Within r²SCAN, Cu substituting for Al at the coincidence interface of Al3Sc(111) with Si-terminated 3C-SiC(111) (one solute atom per 1.16 nm², matched at 4:13 surface cells, rotated by 13.9°, SiC strained by 4.1% and 4.1%) (remark: not checked against measurements; an idealized interface, with no sites tried inside the SiC; the conductor would break within itself first) is found to have a free-surface segregation energy from a substitutional site in bulk Al3Sc (negative if bound) (solute on the Al3Sc fracture surface) of 0.48 eV.

Within r²SCAN, the Mn-for-Sc substitution at the coincidence-type interphase boundary between (111)-oriented Al3Sc and (0001)-oriented Ru (one solute atom per 0.87 nm², matched at 3:13 surface cells, rotated by 16.1°, Ru strained by 2.7% and 2.7%) (remark: not checked against measurements; an idealized interface, with no sites tried inside the Ru; the conductor would break within itself first) is found to have a free-surface segregation energy from a substitutional site in bulk Al3Sc (negative if bound) (solute on the Ru fracture surface) of 0.79 eV.